First-principles data

Calculations on Bi3S4 (bismuth sulfide) in #166 with r2SCAN+D3(BJ) yield a density of states within about 0.4 eV of the Fermi energy of 0.325 states/eV per atom.

Calculations on HfIr2In intermetallic in #139 with HSE yield a density of states within about 0.4 eV of the Fermi energy of 0.164 states/eV per atom.

Calculations on a neutral S-on-Sn antisite (next to 2 Se and 4 Te) in Sn2SSeTe2 in C2/m (36-atom cell) with HSE yield a density of states within about 0.4 eV of the Fermi energy of 0.137 states/eV per atom.

With r²SCAN, we obtain for a neutral In-on-La antisite in La6In2C in Fm-3m (36-atom cell) a density of states within about 0.4 eV of the Fermi energy of 0.905 states/eV per atom.

With GGA-PBEsol, we obtain for the point defect Sn_Nb (site 2 of 4) in Nb6WIr intermetallic in #38 (with 16.7% tin) a density of states within about 0.4 eV of the Fermi energy of 0.760 states/eV per atom.

Calculations on delta-WN with vdW-DF2 yield a density of states within about 0.4 eV of the Fermi energy of 0.549 states/eV per atom.

With LDA, we obtain for Zr4C2SO in C2/m a density of states within about 0.4 eV of the Fermi energy of 0.308 states/eV per atom.

With GGA-PBEsol, we obtain for the point defect Vac_Co (q = 0) in CoAgCu3 intermetallic in #160 (calculated in a cell of 35 atoms) a density of states within about 0.4 eV of the Fermi energy of 0.613 states/eV per atom, a spin polarization near the Fermi level of -47.87 %, a total spin magnetic moment of the cell of 9.175 μB and a maximum local spin moment of 1.603 μB.

With r²SCAN, we obtain for the point defect Ni_Co in Mn7Co intermetallic in #225 (substituted fraction x = 1/4) (remark: doubtful: the cells may be in different spin or electronic states, so their differences needn't come from the stated change) a density of states within about 0.4 eV of the Fermi energy of 1.190 states/eV per atom, a spin polarization near the Fermi level of 5.92 % and a total spin magnetic moment of the cell of 15.64 μB.

Calculations on Hf5Te4 (hafnium telluride) in #87 with N12 yield a density of states within about 0.4 eV of the Fermi energy of 0.592 states/eV per atom.

Calculations on the point defect Al_Mg (q = 0) (site 2 of 7) in Mg14AlSn intermetallic in #38 (calculated in a cell of 32 atoms) with r2SCAN-L (remark: doubtful) yield a density of states within about 0.4 eV of the Fermi energy of 0.403 states/eV per atom.

Calculations on the point defect Mn_Sc (14-fold site) in Mg5Sc3 intermetallic in #65 (substituted fraction x = 1/12) with r2SCAN+rVV10 yield a density of states within about 0.4 eV of the Fermi energy of 0.755 states/eV per atom, a spin polarization near the Fermi level of -2.30 % and a maximum local spin moment of 4.383 μB.

Calculations on Mn substituting for Cu (next to 2 Al, 6 Cu, 2 Ni and 2 Pt) in Pt2Ni2Cu5Al in C2 (1 in 15) with r²SCAN yield a density of states within about 0.4 eV of the Fermi energy of 0.489 states/eV per atom, a spin polarization near the Fermi level of -13.19 %, a total spin magnetic moment of the cell of 6.425 μB and a maximum local spin moment of 3.897 μB.

Calculations on Sc3S4 (scandium sulfide) in #65 with GGA-PBEsol yield a density of states within about 0.4 eV of the Fermi energy of 0.267 states/eV per atom, a G_Hill of 54.90 GPa, a VRH-averaged elastic modulus E of 133.7 GPa and a VRH Poisson's ratio of 0.218.

Calculations on the point defect Ta_Nb in Nb3S4 (niobium sulfide) in #176 (substituted fraction x = 1/12) with r²SCAN yield a density of states within about 0.4 eV of the Fermi energy of 0.415 states/eV per atom.

Calculations on the point defect Mo_Ta in TiSi3TaC5 in #156 (substituted fraction x = 1/4) with r²SCAN yield a density of states within about 0.4 eV of the Fermi energy of 0.180 states/eV per atom.